| compound | space group | case | functional | defect formation energy [eV] |
|---|---|---|---|---|
| rutile magnesium difluoride | P42/mnm | neutral V_Mg, F-rich chemical potentials, 24 atoms per supercell, biaxial ε_∥ = +1.5% in (001) | SevenNet-0 (machine-learned potential) | 1.69 |